Relaxed structures from a DFT study of the reaction Si-O + H2S → Si-SH + H-O of one molecule with one Si-O bond in amorphous Si2N2O

They can include metastable forms, forms that only their symmetry keeps from distorting, and reference structures, such as a clean host or a free molecule. Many lattices were held, and may come from another functional. Learned potentials proposed many of the starting structures, and made any amorphous part.

A cell of the film with the gas or its products, at a minimum along the reaction's path (2 H, 44 N, 22 O, 1 S and 44 Si atoms), relaxed in r2SCAN+rVV10:
113
Lattice="10.8818 0.0427 0.0285 0.0427 10.5321 -0.1121 0.0285 -0.1121 10.9284" pbc="T T T"
Si 1.671 7.944 -0.009
Si 9.566 8.692 -0.031
Si 2.869 0.185 0.112
Si 0.813 2.474 0.313
N 9.274 5.337 0.306
Si 8.951 3.61 0.579
Si 7.189 0.154 0.663
Si 2.33 5.12 0.722
Si 5.249 6.131 0.8
N 6.894 6.505 1.345
N 3.959 5.128 1.412
N 4.747 7.717 1.351
N 9.386 7.932 1.532
O 6.793 9.466 1.478
O 7.189 1.46 1.59
Si 8.588 6.338 1.571
N 3.479 0.037 1.677
N 1.918 8.033 1.689
Si 3.484 8.783 1.816
N 0.919 2.471 1.939
O 1.345 5.444 1.982
Si 6.31 8.004 1.976
N 9.023 3.029 2.276
Si 1.503 6.833 2.811
O 0.086 9.75 2.865
Si 7.771 2.035 2.98
Si 10.625 2.883 3.031
O 8.823 5.792 3.128
Si 10.072 8.453 3.064
Si 3.843 5.289 3.156
Si 3.442 0.273 3.401
N 3.812 9.149 3.5
N 6.646 8.011 3.637
N 2.91 6.623 3.74
N 0.081 7.1 3.727
N 5.409 5.435 3.791
N 2.976 4.028 3.854
N 7.276 0.53 3.974
O 1.994 0.657 3.979
O 10.408 1.611 4.124
N 6.799 2.915 4.099
N 10.908 4.271 4.108
Si 0.461 0.234 4.188
O 8.993 8.907 4.175
N 4.408 1.386 4.322
Si 10.017 5.74 4.272
Si 7.469 9.4 4.262
Si 3.546 7.918 4.615
Si 6.123 6.741 4.719
Si 6.086 1.483 4.766
Si 6.112 4.283 4.845
Si 3.597 2.835 4.898
Si 1.538 4.263 4.891
N 4.887 7.444 5.61
N 0.377 10.002 5.646
N 2.113 2.91 5.733
N 6.973 5.532 5.664
O 6.914 9.329 5.772
N 4.937 3.459 5.876
O 1.295 5.458 6.043
N 9.588 5.874 6.037
N 2.748 8.434 6.007
O 9.071 1.033 6.401
N 6.354 1.34 6.647
O 8.197 3.474 6.555
Si 1.353 8.993 6.67
Si 8.21 5.12 6.76
Si 4.17 8.203 6.934
Si 10.5 0.511 6.952
Si 0.112 6.167 6.967
Si 8.005 2 7.115
O 0.414 7.747 7.118
Si 6.406 10.118 7.056
O 0.73 1.529 7.293
Si 2.005 2.532 7.339
Si 5.052 2.557 7.332
N 4.788 9.755 7.398
N 3.538 1.729 7.617
S 3.131 4.83 7.938
O 6.576 7.207 7.953
N 2.004 9.821 8.111
N 7.605 9.69 8.197
Si 3.502 0.137 8.306
O 0.973 3.472 8.323
O 4.009 7.43 8.371
N 10.289 10.391 8.415
H 0.132 3.029 8.541
N 8.082 5.148 8.542
N 5.894 3.157 8.707
N 10.816 5.695 8.68
N 8.172 1.698 8.772
H 3.937 4.656 9.002
Si 7.441 8.203 8.966
Si 8.708 0.113 9.141
Si 5.386 7.116 9.124
Si 1.425 4.941 9.34
Si 0.792 10.102 9.364
Si 6.734 4.529 9.48
Si 9.326 5.871 9.559
N 8.804 7.532 9.738
O 3.911 0.475 9.846
Si 6.853 2.148 9.768
N 5.532 5.672 10.018
O 6.11 8.325 9.976
O 6.339 0.742 10.387
N 2.024 6.236 10.438
N 0.339 8.712 10.353
N 1.381 0.799 10.55
O 2.897 8.944 10.603
O 10.144 2.668 10.676
N 7.378 3.46 10.737
N 1.717 3.787 10.651
N 8.729 10.105 10.689

A cell of the film after the reaction (2 H, 44 N, 22 O, 1 S and 44 Si atoms), relaxed in r2SCAN+rVV10:
113
Lattice="10.8818 0.0427 0.0285 0.0427 10.5321 -0.1121 0.0285 -0.1121 10.9284" pbc="T T T"
Si 1.655 7.959 -0.008
Si 9.548 8.698 -0.036
Si 2.855 0.195 0.109
Si 0.805 2.485 0.311
N 9.264 5.346 0.305
Si 8.94 3.619 0.576
Si 7.176 0.161 0.661
Si 2.329 5.132 0.723
Si 5.245 6.142 0.797
N 3.953 5.142 1.413
N 6.885 6.515 1.355
N 4.736 7.727 1.354
N 9.374 7.941 1.53
O 6.783 9.472 1.475
O 7.171 1.466 1.59
Si 8.577 6.346 1.57
N 3.464 0.047 1.674
N 1.907 8.047 1.689
Si 3.476 8.793 1.816
N 0.906 2.481 1.937
O 1.339 5.455 1.981
Si 6.299 8.012 1.98
N 9.008 3.034 2.273
Si 1.491 6.845 2.809
O 0.071 9.76 2.862
Si 7.752 2.043 2.979
Si 10.608 2.889 3.027
O 8.811 5.8 3.127
Si 10.057 8.463 3.061
Si 3.834 5.304 3.153
Si 3.43 0.288 3.397
N 3.804 9.165 3.499
N 6.633 8.022 3.641
N 2.898 6.637 3.738
N 0.068 7.109 3.724
N 2.964 4.043 3.849
N 5.398 5.446 3.792
N 7.26 0.538 3.974
O 1.981 0.666 3.978
O 10.394 1.62 4.125
N 6.783 2.923 4.1
N 10.891 4.278 4.103
Si 0.448 0.244 4.185
O 8.98 8.917 4.175
N 4.394 1.401 4.319
Si 10.003 5.75 4.27
Si 7.455 9.412 4.265
Si 3.534 7.933 4.611
Si 6.113 6.749 4.72
Si 6.072 1.491 4.771
Si 6.099 4.292 4.845
Si 3.587 2.85 4.892
Si 1.521 4.272 4.875
N 4.869 7.446 5.609
N 0.363 10.012 5.644
N 2.103 2.928 5.727
N 6.963 5.538 5.664
O 6.892 9.341 5.772
N 4.916 3.482 5.876
O 1.282 5.487 6.016
N 9.576 5.879 6.037
N 2.735 8.447 6.004
O 9.032 1.02 6.394
N 6.327 1.355 6.647
O 8.193 3.476 6.551
Si 1.338 9.007 6.668
Si 8.198 5.121 6.762
Si 10.467 0.514 6.944
Si 4.16 8.22 6.929
H 2.982 5.434 7.029
Si 0.097 6.177 6.962
Si 7.98 2.004 7.114
O 0.407 7.755 7.117
Si 6.39 10.134 7.058
O 0.667 1.569 7.271
Si 1.978 2.521 7.321
Si 5.013 2.596 7.348
N 4.774 9.763 7.403
N 3.509 1.725 7.605
O 6.551 7.201 7.945
S 3.288 4.718 8.118
N 1.984 9.84 8.105
N 7.584 9.69 8.198
Si 3.486 0.144 8.305
O 0.996 3.496 8.314
O 3.979 7.42 8.348
N 10.273 10.39 8.408
H 0.136 3.08 8.517
N 8.074 5.148 8.541
N 5.894 3.154 8.71
N 10.817 5.697 8.675
N 8.164 1.697 8.768
Si 7.409 8.2 8.962
Si 8.692 0.111 9.136
Si 5.356 7.098 9.114
Si 1.436 4.951 9.347
Si 0.774 10.111 9.362
Si 6.714 4.533 9.484
Si 9.316 5.876 9.556
N 8.784 7.538 9.733
O 3.896 0.489 9.843
Si 6.849 2.151 9.767
N 5.539 5.682 10.032
O 6.07 8.325 9.959
O 6.328 0.746 10.384
N 2.005 6.251 10.442
N 0.322 8.722 10.35
N 1.366 0.809 10.546
O 2.88 8.956 10.595
O 10.14 2.685 10.673
N 7.372 3.462 10.736
N 1.724 3.793 10.651
N 8.716 10.112 10.687

A cell of the film with the gas or its products, at a minimum along the reaction's path (2 H, 44 N, 22 O, 1 S and 44 Si atoms), relaxed in r2SCAN+rVV10:
113
Lattice="11.2643 -0.0167 0.0338 -0.0167 10.9049 0.0564 0.0338 0.0564 10.6655" pbc="T T T"
Si 6.104 7.489 0.184
N 0.921 2.756 0.256
N 2.393 8.032 0.332
Si 8.808 5.949 0.427
Si 0.948 8.948 0.354
Si 0.44 1.086 0.592
O 1.687 5.364 0.561
H 9.109 1.858 0.772
N 7.12 6.261 0.838
N 3.486 3.296 0.987
Si 5.021 9.833 1.147
N 1.258 10.51 1.125
N 6.541 10.709 1.061
Si 1.853 3.857 1.157
Si 6.554 4.718 1.192
Si 1.864 6.785 1.354
O 5.359 8.246 1.438
N 0.346 7.691 1.61
O 5.767 2.317 1.669
O 10.612 1.088 1.843
O 7.75 3.923 1.902
N 9.672 5.661 1.888
O 5.172 4.854 2.143
Si 6.714 1.049 2.175
N 3.993 10.613 2.227
Si 4.514 3.114 2.292
O 8.218 1.553 2.522
Si 2.322 10.412 2.522
O 1.421 3.972 2.744
N 2.881 6.461 2.731
Si 10.487 6.936 2.75
Si 8.84 4.544 2.92
O 8.882 10.078 2.908
Si 9.512 0.671 2.955
Si 4.437 5.989 3.285
O 2.145 8.993 3.341
O 9.159 7.655 3.402
N 10.086 3.609 3.521
O 2.371 0.662 3.605
N 5.981 0.733 3.596
Si 4.147 0.687 3.705
N 4.106 2.529 3.777
Si 0.327 4.413 3.886
Si 2.98 7.755 3.931
N 4.714 7.518 4.001
Si 8.465 8.97 4.039
O 7.843 5.091 4.089
N 0.088 6.174 4.135
N 10.008 0.973 4.57
N 4.921 4.999 4.556
N 6.83 9.157 4.658
Si 10.204 2.625 4.92
Si 6.267 10.784 5.035
Si 4.685 3.402 5.106
Si 6.573 5.057 5.103
Si 5.774 7.96 5.297
N 4.499 10.823 5.288
N 0.413 3.447 5.362
N 9.317 9.387 5.4
N 2.38 7.29 5.465
N 6.33 3.394 5.679
Si 0.747 6.819 5.697
Si 9.218 0.111 5.899
N 6.765 6.619 5.877
N 7.493 0.674 6.036
N 9.065 2.852 6.116
O 3.648 3.222 6.323
Si 7.451 2.378 6.473
N 4.645 8.488 6.544
Si 3.794 10.073 6.618
O 0.882 5.572 6.743
N 0.147 8.085 6.75
O 2.149 9.971 6.819
Si 3.418 7.3 6.866
Si 9.871 8.808 6.862
Si 0.634 3.992 6.975
O 8.932 5.385 7.085
N 3.895 5.756 7.323
Si 7.751 6.523 7.301
N 10.092 10.515 7.391
Si 9.172 3.811 7.515
Si 3.31 4.095 7.649
O 4.27 0.133 7.768
N 8.643 7.953 7.779
Si 1.33 8.894 7.819
N 7.666 3.155 8.075
N 1.806 3.387 8.087
N 10.684 3.568 8.197
N 2.688 7.975 8.301
N 6.679 5.764 8.448
Si 4.954 5.742 8.7
O 6.591 0.147 8.999
N 4.306 4.138 8.983
Si 10.526 10.585 9.042
Si 4.97 0.171 9.19
Si 0.559 2.751 9.197
Si 7.248 4.335 9.22
N 0.486 9.353 9.307
Si 8.669 8.361 9.468
N 11.268 1.094 9.599
Si 3.586 8.235 9.771
O 4.581 1.588 9.884
N 4.778 6.979 9.883
N 9.164 9.964 9.893
O 8.663 4.763 10.007
N 7.137 8.648 10.094
S 8.557 1.774 10.249
N 4.373 9.768 10.181
Si 4.615 3.139 10.274
O 9.505 7.228 10.29
Si 7.49 10.403 10.279
N 6.171 3.913 10.482
H 7.452 2.432 10.646

A cell of the film with the gas or its products, at a minimum along the reaction's path (2 H, 44 N, 22 O, 1 S and 44 Si atoms), relaxed in r2SCAN+rVV10:
113
Lattice="11.2643 -0.0167 0.0338 -0.0167 10.9049 0.0564 0.0338 0.0564 10.6655" pbc="T T T"
H 7.464 2.37 0.088
N 0.915 2.762 0.243
Si 6.096 7.493 0.178
N 2.388 8.035 0.324
Si 0.944 8.956 0.347
Si 8.802 5.956 0.422
Si 0.416 1.098 0.588
O 1.681 5.37 0.552
N 7.112 6.262 0.824
N 3.477 3.302 0.979
Si 1.844 3.861 1.146
N 1.255 10.518 1.107
N 6.519 10.694 1.081
Si 6.541 4.724 1.188
Si 5.004 9.825 1.151
Si 1.857 6.79 1.347
O 5.34 8.235 1.433
N 0.339 7.697 1.602
O 5.745 2.31 1.662
O 10.65 1.091 1.881
O 7.719 3.937 1.929
N 9.66 5.669 1.884
O 5.154 4.864 2.129
Si 6.694 1.047 2.178
N 3.982 10.611 2.232
Si 4.5 3.117 2.286
O 8.205 1.558 2.48
Si 2.306 10.421 2.516
O 1.416 3.98 2.734
N 2.872 6.469 2.726
Si 10.479 6.944 2.743
Si 9.501 0.69 2.933
Si 8.832 4.553 2.921
O 8.868 10.094 2.9
Si 4.429 5.997 3.277
O 2.13 9.002 3.338
O 9.151 7.668 3.39
N 10.082 3.617 3.511
O 2.36 0.671 3.6
N 5.973 0.752 3.608
Si 4.135 0.692 3.706
N 4.098 2.538 3.775
Si 0.321 4.419 3.874
Si 2.97 7.764 3.925
N 4.705 7.525 3.998
Si 8.456 8.982 4.027
O 7.855 5.104 4.107
N 0.081 6.181 4.127
N 4.925 5.005 4.544
N 9.981 0.984 4.559
N 6.82 9.167 4.653
Si 10.198 2.632 4.907
Si 6.256 10.792 5.037
Si 4.683 3.411 5.102
Si 6.572 5.069 5.102
Si 5.765 7.969 5.292
N 4.487 10.826 5.287
N 0.41 3.45 5.351
N 9.308 9.392 5.391
N 2.373 7.296 5.46
N 6.323 3.41 5.694
Si 0.741 6.824 5.688
Si 9.21 0.115 5.888
N 6.754 6.63 5.877
N 7.485 0.681 6.039
N 9.057 2.873 6.1
O 3.643 3.228 6.315
Si 7.451 2.385 6.463
N 4.639 8.491 6.542
Si 3.792 10.075 6.62
O 0.877 5.575 6.734
N 0.14 8.09 6.742
O 2.147 9.98 6.826
Si 3.412 7.3 6.861
Si 9.863 8.814 6.854
Si 0.637 3.994 6.963
O 8.928 5.401 7.074
N 3.892 5.756 7.317
Si 7.742 6.533 7.297
N 10.086 10.522 7.38
Si 9.181 3.833 7.494
Si 3.31 4.095 7.646
O 4.292 0.13 7.765
N 8.632 7.963 7.773
Si 1.324 8.895 7.813
N 7.7 3.141 8.089
N 1.805 3.391 8.08
N 10.683 3.574 8.184
N 2.68 7.973 8.295
N 6.68 5.75 8.439
Si 4.954 5.74 8.692
O 6.598 0.173 9.028
N 4.31 4.136 8.977
Si 10.525 10.587 9.032
Si 4.973 0.173 9.196
H 8.502 1.872 9.239
Si 0.556 2.756 9.189
Si 7.253 4.331 9.226
N 0.479 9.354 9.299
Si 8.658 8.375 9.461
N 11.253 1.102 9.584
Si 3.58 8.236 9.763
O 4.561 1.586 9.883
N 4.777 6.981 9.869
N 9.155 9.979 9.878
O 8.666 4.76 10.009
N 7.131 8.658 10.098
N 4.369 9.767 10.178
Si 4.613 3.135 10.272
O 9.492 7.237 10.283
Si 7.487 10.412 10.307
N 6.177 3.9 10.481
S 8.639 1.735 10.572

A cell of the film with the gas or its products, at a minimum along the reaction's path (2 H, 44 N, 22 O, 1 S and 44 Si atoms), relaxed in r2SCAN+rVV10:
113
Lattice="11.2643 -0.0167 0.0338 -0.0167 10.9049 0.0564 0.0338 0.0564 10.6655" pbc="T T T"
Si 6.055 7.527 0.136
Si 0.667 1.138 0.197
N 2.358 8.094 0.259
Si 0.897 8.987 0.269
Si 8.773 6.018 0.381
H 9.449 0.63 0.544
O 1.7 5.431 0.459
N 7.077 6.303 0.773
N 1.317 10.596 0.908
N 6.497 10.824 0.947
N 3.516 3.363 0.962
Si 1.89 3.917 1.024
Si 6.532 4.745 1.143
Si 4.969 9.923 1.071
S 10.096 1.645 1.176
Si 1.842 6.84 1.281
O 5.343 8.34 1.373
N 0.314 7.742 1.521
O 5.782 2.359 1.675
N 9.629 5.737 1.839
O 7.719 3.972 1.877
O 5.163 4.913 2.105
N 3.923 10.687 2.137
Si 6.726 1.078 2.17
Si 4.528 3.153 2.268
Si 2.24 10.489 2.426
O 8.197 1.554 2.603
O 1.327 3.995 2.576
N 2.862 6.512 2.662
Si 10.443 7.02 2.681
Si 8.797 4.619 2.876
O 8.408 10.136 2.917
Si 9.521 0.473 2.995
O 10.91 10.395 2.97
Si 4.413 6.023 3.248
O 2.118 9.049 3.234
O 9.118 7.734 3.344
N 10.034 3.666 3.449
O 2.31 0.724 3.524
N 5.903 0.697 3.533
Si 4.09 0.72 3.638
N 4.085 2.566 3.743
Si 0.28 4.46 3.764
Si 2.955 7.819 3.852
H 11.168 10.21 3.887
N 0.06 6.236 4.031
N 4.678 7.548 3.976
Si 8.31 8.97 4.024
O 7.822 5.189 4.056
N 4.917 5.027 4.511
N 9.875 1.052 4.599
N 6.73 9.171 4.737
Si 10.127 2.692 4.857
Si 6.18 10.813 5.01
Si 4.711 3.425 5.059
Si 6.562 5.11 5.081
N 0.378 3.507 5.241
N 4.402 10.855 5.231
Si 5.689 7.978 5.323
N 9.237 9.433 5.326
N 2.338 7.372 5.386
Si 0.704 6.896 5.581
N 6.339 3.458 5.679
Si 9.105 0.154 5.859
N 6.71 6.654 5.889
N 7.402 0.725 6.022
N 9.02 2.96 6.072
O 3.716 3.22 6.292
Si 7.441 2.422 6.474
N 4.561 8.535 6.541
O 0.858 5.663 6.626
N 0.083 8.141 6.648
Si 3.71 10.122 6.569
Si 0.627 4.087 6.823
Si 3.344 7.336 6.818
Si 9.803 8.849 6.781
O 2.068 10.018 6.79
O 8.902 5.442 7.073
N 3.896 5.808 7.255
Si 7.711 6.554 7.303
N 9.999 10.538 7.314
Si 9.174 3.869 7.484
Si 3.341 4.146 7.562
O 4.192 0.206 7.7
N 8.607 8.009 7.748
Si 1.244 8.922 7.757
N 1.821 3.481 7.887
N 7.75 3.105 8.133
N 10.714 3.682 8.089
N 2.593 7.991 8.252
N 6.674 5.742 8.442
Si 4.946 5.776 8.654
O 6.527 0.256 8.928
N 4.267 4.194 8.949
Si 10.47 10.677 8.923
Si 0.636 2.841 8.968
Si 4.892 0.252 9.117
N 0.143 1.172 9.223
Si 7.272 4.304 9.231
N 0.355 9.374 9.237
Si 8.651 8.465 9.418
Si 3.541 8.283 9.694
O 4.485 1.642 9.833
N 4.744 7.035 9.815
N 9.051 10.164 9.833
O 8.679 4.794 10.002
N 7.087 8.676 10.004
N 4.343 9.82 10.095
Si 4.605 3.188 10.232
Si 7.323 10.38 10.17
O 9.451 7.338 10.273
N 6.167 3.908 10.453
N 1.181 2.861 10.632

A cell of the film after the reaction (2 H, 44 N, 22 O, 1 S and 44 Si atoms), relaxed in r2SCAN+rVV10:
113
Lattice="11.2643 -0.0167 0.0338 -0.0167 10.9049 0.0564 0.0338 0.0564 10.6655" pbc="T T T"
Si 6.048 7.533 0.144
Si 0.629 1.141 0.206
N 2.349 8.102 0.268
Si 0.883 8.99 0.271
Si 8.758 6.012 0.382
O 1.696 5.432 0.461
N 7.062 6.296 0.776
N 1.289 10.601 0.919
N 3.493 3.344 0.954
Si 1.872 3.916 1.023
N 6.497 10.837 0.965
S 9.971 1.47 1.089
Si 6.514 4.738 1.143
Si 4.971 9.93 1.079
Si 1.832 6.843 1.284
O 5.338 8.344 1.384
N 0.301 7.74 1.522
O 5.778 2.369 1.692
H 10.189 2.597 1.846
N 9.614 5.737 1.843
O 7.705 3.976 1.889
O 5.138 4.911 2.096
N 3.91 10.691 2.137
Si 6.726 1.09 2.193
Si 4.506 3.147 2.265
Si 2.229 10.486 2.424
O 1.318 3.999 2.58
O 8.185 1.573 2.683
N 2.846 6.51 2.667
Si 10.428 7.024 2.682
Si 8.778 4.631 2.886
O 8.357 10.117 2.92
Si 9.49 0.425 2.983
O 10.872 10.343 2.982
Si 4.398 6.022 3.246
O 2.108 9.046 3.233
N 10.031 3.649 3.413
O 9.098 7.725 3.35
O 2.289 0.717 3.526
N 5.882 0.696 3.541
Si 4.072 0.717 3.641
N 4.059 2.564 3.741
Si 0.274 4.466 3.765
Si 2.941 7.817 3.857
H 11.165 10.213 3.897
N 0.04 6.233 4.035
N 4.663 7.543 3.982
Si 8.285 8.956 4.035
O 7.822 5.178 4.083
N 4.907 5.022 4.504
N 9.88 1.031 4.59
N 6.709 9.164 4.75
Si 10.113 2.674 4.843
Si 6.162 10.809 5.014
Si 4.688 3.423 5.056
Si 6.543 5.103 5.091
N 0.352 3.508 5.235
N 4.382 10.85 5.233
Si 5.671 7.971 5.332
N 9.221 9.423 5.33
N 2.323 7.37 5.392
Si 0.689 6.896 5.588
N 6.313 3.451 5.684
Si 9.099 0.147 5.856
N 6.693 6.647 5.896
N 7.393 0.719 6.018
N 8.997 2.965 6.044
O 3.684 3.231 6.286
Si 7.424 2.414 6.465
N 4.546 8.53 6.548
O 0.84 5.655 6.625
Si 3.703 10.12 6.578
N 0.072 8.141 6.655
Si 0.612 4.08 6.823
Si 3.329 7.334 6.825
Si 9.789 8.846 6.789
O 2.063 10.021 6.808
O 8.89 5.44 7.07
N 3.885 5.808 7.261
Si 7.7 6.551 7.308
N 9.986 10.536 7.318
Si 9.158 3.863 7.465
Si 3.325 4.15 7.567
O 4.217 0.197 7.7
N 8.593 8.005 7.753
Si 1.235 8.921 7.767
N 1.805 3.484 7.897
N 7.74 3.101 8.121
N 10.694 3.663 8.075
N 2.583 7.987 8.262
N 6.666 5.736 8.447
Si 4.937 5.776 8.661
Si 10.46 10.673 8.931
O 6.543 0.257 8.951
Si 0.614 2.833 8.969
N 4.257 4.192 8.95
Si 4.908 0.244 9.123
N 0.158 1.158 9.213
Si 7.264 4.293 9.23
N 0.349 9.368 9.242
Si 8.643 8.464 9.424
Si 3.535 8.287 9.702
O 4.484 1.636 9.829
N 4.737 7.036 9.822
N 9.06 10.148 9.842
O 8.668 4.779 10.012
N 7.086 8.683 10.026
N 4.344 9.819 10.102
Si 4.596 3.18 10.228
Si 7.347 10.39 10.2
O 9.44 7.323 10.268
N 6.159 3.897 10.452
N 1.108 2.874 10.654
